{"compound": "InGaZnO4 in the amorphous state", "system": "O atom (bonded to 2 In and 1 Zn; 3.62 Å from the defect) at an O vacancy holding two H (charge +2; as one H on metal and a hydroxyl; the missing O was bonded to 2 In and 1 Zn; nearest metals In at 2.0 Å, In at 2.3 Å, Zn at 2.7 Å, Ga at 3.4 Å and Ga at 3.6 Å)", "method": "DFT (r2SCAN)", "remark": "not checked against measurements; a learned potential made the glass; the structure isn't a minimum in HSE06; without the cell's charged background, about 0.2 eV higher per unit of positive charge; with the core hole its sign may differ", "initial-state O 1s binding-energy shift (relative to its element's mean in the defect-free film) [eV]": -0.35, "initial-state O 1s binding-energy shift (relative to the same atom without the defect) [eV]": -0.09}